Simulation summary

Within r2SCAN, Rh8Sr3O16 (space group Pmm2) is found to have a ρ_calc of 5.99 g/cm3, an E_hull (compound itself excluded from the hull) of 31 meV atom⁻¹ and a cohesive energy of 4.93 eV/atom.